DFT results

## Cr$_3$AlB$_4$ [Pmmm]
r2SCAN+DMFT at 600 K with a fixed double counting results
remark: with mostly assumed scattering
κ$_e$(600 K) from paramagnetic DMFT: 16.8 W/(m·K)

## Co$_2$Ge [Pnma]
r2SCAN+DMFT at 600 K with a fixed double counting results
remark: with mostly assumed scattering
κ$_e$(600 K) from paramagnetic DMFT: 15.3 W/(m·K)